First-principles data

- corundum (alumina), interstitial C atom (Cᵢ), total magnetic moment 1 μB for q = +3 and 0 μB for q = +2: r²SCAN (remark: the same atoms are lower as another defect) mass-weighted displacement ΔQ between the charge states (+3/+2) 3.20 amu^½ Å, largest displacement of an atom between the charge states (+3/+2) 0.40 Å
- SiH₂CH₃ adsorbed on the (110) facet of tetragonal-phase MoSi₂ terminated by molybdenum and silicon: optB88-vdW//rev-vdW-DF2 (remark: the same calculation in rev-vdW-DF2 missed its lab check) formation energy (against CH4(g), SiH4(g) and H2(g)) -0.78 eV
- attack of aqueous HF₂⁻ that breaks the Si–Si bond of the Si cluster model SiH₃-SiH₃, 3 additional explicit H₂O, etchant at 1 mol L⁻¹, associative reaction path: r2SCAN-D4/SMD//B3LYP-D4 (remark: this method missed its lab check) Gibbs energy barrier at 25 °C (largest rise from the reactants or any minimum reached first) 93.1 kJ/mol, log10 of the Eyring rate per bond in s⁻¹ (25 °C, 1 mol/L of etchant) -3.5
- Al(111) bearing 3.6 terrace I per nm², etch step *AlI2 + *I → AlI3(g) (the Al is an adatom, and takes I from the terrace), cell area 1.10 nm²: RPBE//r2SCAN+rVV10 (remark: not checked against measurements; another form of the site takes a further ligand with no barrier) reaction energy (to the separated products) -0.04 eV, reaction energy (to the adsorbed products, before desorption) -0.26 eV
- the Σ25 (430)[001] symmetric tilt grain boundary in bcc Nb: r²SCAN (remark: not checked against measurements; the work of separation may be too high; may not be converged; may depend on the cell's size) work of separation 3.91 J/m²
- Si(OH)₃-SiH₃ + 2 HF (aqueous Si–Si cleavage, Si cluster model), extra explicit H2O: 3, etchant: 1 mol/L, preassociated, mechanism: associative: PBE0-D3(BJ)/SMD//B3LYP-D4 (remark: this method missed its lab check; the change with temperature is unreliable) log10 of the Eyring rate per bond in s⁻¹ (80 °C, 1 mol/L of preassociated etchant) -0.6
- hexagonal lanthanum oxide, Gaᵢ migration, path: the lowest for long-range travel within one plane, charge +1: r²SCAN (remark: a rival form or path lies close; not checked against measurements) migration volume (positive if pressure raises the barrier) 15.2 Å³, slope of the migration barrier with tensile biaxial strain in the (001) plane -93 meV/%, slope of the migration barrier with tensile strain under uniaxial stress along [100] (minimum over orientations) -51 meV/%, slope of the migration barrier with tensile strain under uniaxial stress along [100] (maximum over orientations) 48 meV/%
- scandium trialuminide (space group Pm-3m, cubic), random distribution of interstitial carbon, 5.8 defects per 100 lattice sites: PBEsol density of states at the Fermi level 0.35 states/(eV atom)
- two-dimensional MoS₂ monolayer, one impact of a neutral 25 eV H atom, incident along the normal, aimed at a point 0.1 Å from the highest Mo atom, on a line that passes 1.77 Å from S at the top and 1.80 Å from S at the top, slab at 0 K, depths below the host's highest atom, negative above it: r2SCAN molecular dynamics (remark: one trajectory, not a mean) kinetic energy of the projectile (at 0.1 fs) 25.06 eV, kinetic energy of the projectile (at 1 fs) 25.05 eV, kinetic energy of the projectile (at 2 fs) 24.87 eV, kinetic energy of the projectile (at 2.9 fs) 24.55 eV, kinetic energy of the projectile (at 3.8 fs) 24.19 eV, kinetic energy of the projectile (at 5 fs) 1.46 eV
- otherwise H-terminated Si(001)-2×1, band of the rock of BH2 bonded to two Si (mixed with the twist of BH2 bonded to two Si; one mode per cell) at the reacting site after the step B2H6(g) → BH3* + BH3(g) (at the two atoms of one dimer (bare Si and bare Si)), simulation cell of 2.4 nm²: r2SCAN+rVV10 (remark: the product may have lower forms) harmonic wavenumber 591 cm-1, harmonic wavenumber with D in place of H 479 cm-1
- Ru (space group P63/mmc), free-standing 0.95 nm thick (11-20) film, 7 atomic layers, 300 K, current along [0001]: r²SCAN (remark: not checked against measurements; magnetic here, unlike the bulk, perhaps spuriously; functionals differ widely on its moments) ballistic conductance per width 13.9 G₀/nm, ballistic conductance per cross-sectional area 1.13 ×10¹⁵ S/m², ratio to the bulk's ballistic conductance per area 0.675, ratio to the bulk's conductivity (at the same constant relaxation time) 0.361, share of the ballistic conductance in the majority spin channel 50 %
- dangling-bond center on nitrogen bonded to two silicon atoms in the interfacial region of SiO₂ on Si₃N₄, 5.1 Å from interface 1 on the amorphous Si₃N₄ side: r²SCAN (remark: one site in one model; shallow levels aren't counted) stable charge with the Fermi level at the VBM of amorphous Si3N4 0.00 e, stable charge with the Fermi level at the CBM of amorphous Si3N4 -3 e
- amorphous InGaZnO₄ quenched at 3 K/ps, Ga atom (neighbours O at 1.87, 1.90, 1.96, 1.96 and 2.02 Å; nearest metal In at 2.95 Å; 4.26 Å from the defect) at interstitial H (charge 0; as H on metal; nearest metals Zn at 1.8 Å, Ga at 2.7 Å, Zn at 2.8 Å, Ga at 3.1 Å and Ga at 3.2 Å): r²SCAN (remark: a learned potential made the glass; this form is never the stable one in HSE06) net s spin on the atom (in its PAW sphere) 0.000 electrons, net p spin on the atom (in its PAW sphere) 0.002 electrons, net d spin on the atom (in its PAW sphere) 0.002 electrons
- ligand substitution [Pd(H₂O)₄]²⁺ + C₂H₈N₂ ⇄ [Pd(C₂H₈N₂)(H₂O)₂]²⁺ + 2 H₂O in aqueous medium, ligand, in any protonation state: ethylenediamine: PBE0-D3(BJ)/SMD//B3LYP-D4 with 12 explicit outer waters (remark: the same calculation in ωB97M-V/SMD missed its lab check; the method's mean absolute error on like measurements is 2.2 log units; a structure keeps a stray imaginary mode) log10 of the binding constant at 25 °C 25.4
- organosilicate glass (SiCOH) with 25% of the bridging O atoms replaced by CH₂ (Si₃₂C₁₆O₄₈H₃₂ supercell), reaction Si-C + HCl → Si-Cl + H-C of one molecule with one Si-C bond, scission of a representative 1.86 Å bond, with 2 O and 2 C around the attacked silicon and 2 H and 2 Si around the leaving carbon, whose other bonds lie 107°, 110° and 115° from it: r2SCAN on r2SCAN+rVV10 geometries (remark: not checked against measurements; the glass is a bond-switching model) energy of the molecule beside the bond before it reacts (relative to the free gas and the empty glass) 0.31 eV
- m-ZrO₂(-111) hydroxylated with 4.5 bridging OH nm⁻², Mo(C6H6)2 adsorbed, supercell area of 1.33 nm²: r2SCAN+rVV10 shortest distance from the molecule's C to the surface's Zr 2.95 Å, net Bader charge of the adsorbed molecule 0.02 e